DFT results

We ran HSE06+D3(BJ) on an O vacancy with added H near the interface of amorphous Al2O3 on SnO(001) (1.1 Å into the amorphous Al2O3 from interface 1) (remark: one site in one model; one charge is only metastable; this method missed its lab check) and found that its ε(0/-1) − E$_{VBM}$, SnO is 0.49 eV.